HSE06 predicts that intermetallic Fe2PtPdNi4 (space group P4/mmm, No. 123) (remark: doubtful: it includes the strain energy of another functional's geometry) has a formation energy from the elements of -0.32 eV atom⁻¹.